With r²SCAN + Landauer transport, we obtain for the Rh/TaN/Rh sandwich with fcc (111) metal and a 7-plane, N-terminated B1 TaN(111) interlayer (listed from the bottom up, matched at 4:3:4 surface cells, strained by up to 0.1%, each crystal's close-packed rows turned from the last one's by 30° then 30°, the two leads aligned) (remark: this method missed its lab check on sharp joins of pure metals; an idealized interface; sensitive to the Fermi level; a layer is distorted or partly rebuilt; it has moments that may be an artifact) an ASR (area-specific resistance) of 17.6 fΩ m², a mean probability of electron backscattering at the interface of 97.5 % and an area-normalized Landauer conductance of 0.05530 ×10¹⁵ S/m².